r²SCAN+rVV10 on rescaled rev-vdW-DF2 geometries run on B absorbed interstitially just under the Al-terminated NiAl(100) surface, 1.5 B atoms/nm², lowest-energy site within 2.15 Å below the surface (remark: the same calculation in rev-vdW-DF2 missed its lab check on pure metals; a host atom moved far off its site; metastable, as a structure with a displaced host atom lies lower) finished: relative energy vs. surface B = 2.26 eV